alpha-MgCl2 by r²SCAN+rVV10 → magnetization M 0.0 μB/atom